compound  space group  case  functional  remark  result
ErRu2Si2  I4/mmm, No. 139  99Ru Mössbauer effect  r2SCAN  -  isomer shift against Ru metal (Ru) -0.28 mm/s; quadrupole coupling (Ru) 0.48 mm/s; field gradient Vzz (Ru) 6.25 ×10²¹ V/m²; field gradient's asymmetry (Ru) 0.00
Sr2Ga3Ge4  Cmce  -  r2SCAN  -  mean Bader charge (Sr) 1.34 e; mean Bader charge (Ga) 0.07 e; mean Bader charge (Ge) -0.72 e
RbCuAl(PO4)2  P21/c  -  r2SCAN  -  hole mass (along [101]) 9.4 m_e
RbTlRhF6  P312  -  r²SCAN shifted to the HSE06 gap  -  refractive index at 589 nm (across c) 0.52; refractive index at 589 nm (along c) 1.64
Ba2Cu2Zn3  C2/m, No. 12  -  r2SCAN  -  volume 23 Å³ per atom
Sr2Zn3In6  P-62m, No. 189  -  r2SCAN  -  quadrupole coupling size (Zn) 5.60 MHz; highest NQR line (Zn) 1.68 MHz
La2Pt15Au2  R-3m, No. 166  -  r2SCAN  -  absorption of a small sphere in water (400 to 700 nm) 14 μm²/μm³; absorption of a small sphere in water (700 to 1350 nm) 4.2 μm²/μm³
BaSrSn2Se4  P2/m, No. 10  -  r²SCAN+rVV10  -  distance to the next valence band 0.37 eV
Sc6In2CN  Fm-3m, No. 225  -  r2SCAN  metallic, and in good metals electrons carry most of the heat  bulk over shear modulus 1.21; longitudinal sound speed 6.89 km/s; transverse sound speed 4.32 km/s; mean sound speed 4.76 km/s; Debye temperature 538 K; minimum lattice thermal conductivity 1.2 W/(m K)
La2TiPt3Si4  P-4m2, No. 115  -  HSE06  -  computed band gap 0.0 eV
Hf3RhPd2Al3  P-62m, No. 189  -  r2SCAN  -  plasma frequency 3.19 eV; rms Fermi velocity 3.36 ×10⁵ m/s; resistivity times mean free path 17.8 ×10⁻¹⁶ Ω m²; lowest plasma frequency 2.34 eV; highest plasma frequency 4.42 eV; resistivity times mean free path along best axis 9.96 ×10⁻¹⁶ Ω m²
NbRuGe  Pnma, No. 62  -  r2SCAN  -  energy of formation -0.5 eV per atom